Task: estimate the PW91 result for tetragonal HfGeO<sub>4</sub> (P-42<sub>1</sub>m) (+1.2% biaxial strain in the (001) plane).
Answer: harmonic average of the effective mass of holes over crystal directions 1.963 m_0

Q: What does GGA-PBE give for InGa3Al2P6 (Cm)?
A: The harmonic average of the effective mass of holes over crystal directions is 0.246 m_0.

Task: estimate the GGA-PBEsol result for rhombohedral Pb<sub>2</sub>SSe (R3m).
Answer: harmonic average of the effective mass of holes over crystal directions 0.621 m_0

Task: estimate the r2SCAN+rVV10 result for Mn2STe (Pm) (+1.5% uniaxial strain along [100]) (remark: doubtful).
Answer: harmonic average of the effective mass of holes over crystal directions 0.698 m_0

Q: What does r2SCAN+D3(BJ) give for tetragonal H<sub>2</sub>O (P4<sub>2</sub>nm) (+3.6% uniaxial strain along [001], other dimensions held)?
A: The harmonic average of the effective mass of holes over crystal directions is 2.401 m_0, the total energy per atom referenced to zero strain is 0.225 meV/atom and the longitudinal stress in uniaxial tension (+) or compression (−) is 1.389 GPa.

Q: What does PBEsol+D3(BJ) give for monoclinic Al<sub>3</sub>InZn<sub>2</sub>O<sub>8</sub> (Cm) (+1% uniaxial strain along [100]) (remark: doubtful)?
A: The harmonic average of the effective mass of holes over crystal directions is 2.160 m_0.

Task: estimate the GGA-PBEsol result for trigonal ZnHgCd<sub>2</sub>S<sub>4</sub> (P3m1).
Answer: harmonic average of the effective mass of holes over crystal directions 0.242 m_0

Task: estimate the r2SCAN meta-GGA result for cubic Co<sub>4</sub>InLiSe<sub>8</sub> (F-43m).
Answer: harmonic average of the effective mass of holes over crystal directions 0.565 m_0, G<sub>VRH</sub> 36.79 GPa, aggregate Young's modulus Y (VRH) 95.39 GPa, C<sub>11</sub> 110.9 GPa and C<sub>12</sub> 61.77 GPa

Q: What does GGA-PBE give for orthorhombic TiSi<sub>2</sub>O<sub>6</sub> (C222) (+1.2% biaxial strain in the (100) plane) (remark: doubtful)?
A: The harmonic average of the effective mass of holes over crystal directions is 2.063 m_0.

Task: estimate the GGA-PBEsol result for trigonal InLuN<sub>2</sub> (P3m1) (remark: doubtful).
Answer: harmonic average of the effective mass of holes over crystal directions 1.502 m_0

Q: What does RPBE give for trigonal InCaAs (P3m1) (remark: doubtful: the gap is so narrow that the bands may be inverted)?
A: The harmonic average of the effective mass of holes over crystal directions is 0.202 m_0.

Task: estimate the GGA-PBE result for ZrGePbO6 (P2) (remark: doubtful).
Answer: harmonic average of the effective mass of holes over crystal directions 4.026 m_0

Q: What does DFT-LDA give for hexagonal MoSSe (P-6m2)?
A: The harmonic average of the effective mass of holes over crystal directions is 0.810 m_0.

Task: estimate the optB88-vdW result for monoclinic Al<sub>8</sub>Se<sub>5</sub>S<sub>3</sub> (Pm).
Answer: harmonic average of the effective mass of holes over crystal directions 0.476 m_0

Q: What does TPSS give for tetragonal YMgKN<sub>2</sub> (P-4m2) (at 2 GPa)?
A: The harmonic average of the effective mass of holes over crystal directions is 2.496 m_0.

Task: estimate the r2SCAN meta-GGA result for K5LiS6 (Amm2).
Answer: harmonic average of the effective mass of holes over crystal directions 2.189 m_0

Q: What does GGA-PBEsol give for Hf2Zr3O10 (I4/mmm) (+2% biaxial strain in the (001) plane, other dimensions held)?
A: The harmonic average of the effective mass of holes over crystal directions is 0.700 m_0, the total energy per atom referenced to zero strain is 16.57 meV/atom and the mean in-plane stress σ<sub>∥</sub> (positive = tensile) is 12.37 GPa.

Q: What does r2SCAN meta-GGA give for monoclinic Al<sub>6</sub>Sb<sub>5</sub>As (Pm) (-1.5% uniaxial strain along [100])?
A: The harmonic average of the effective mass of holes over crystal directions is 0.215 m_0.

Task: estimate the GGA-PBEsol result for Rb4GeS4 (P-43m) (-4.5% biaxial strain in the (001) plane, other dimensions held) (remark: doubtful).
Answer: harmonic average of the effective mass of holes over crystal directions 4.517 m_0

Q: What does BLYP give for rhombohedral TiLa<sub>2</sub>SrO<sub>6</sub> (R32) (remark: doubtful)?
A: The harmonic average of the effective mass of holes over crystal directions is 3.436 m_0.

Q: What does revTPSS give for orthorhombic CdCaAsBr (Pmm2) (remark: doubtful)?
A: The harmonic average of the effective mass of holes over crystal directions is 1.711 m_0.

Task: estimate the DFT-LDA result for tetragonal Zn<sub>4</sub>MgO<sub>5</sub> (I-4m2).
Answer: harmonic average of the effective mass of holes over crystal directions 0.523 m_0

Q: What does r2SCAN+rVV10 give for monoclinic AlSc<sub>2</sub>YN<sub>4</sub> (Cm) (+0.75% biaxial strain in the (100) plane)?
A: The harmonic average of the effective mass of holes over crystal directions is 0.479 m_0.

Q: What does GGA-PBEsol give for HfZrTi2O8 (Pm) (+2% uniaxial strain along [001]) (remark: doubtful)?
A: The harmonic average of the effective mass of holes over crystal directions is 2.774 m_0.